Calculated properties

1. ordered Cs1.5Rb0.25K0.25AuP (Cm): r²SCANh theoretical band gap 1.45 eV
2. strontium copper manganese germanide SrCuMnGe2 (I-4m2), (1 0 0) surface plane, 8.4 Å film: HISS theoretical band gap 0.00 eV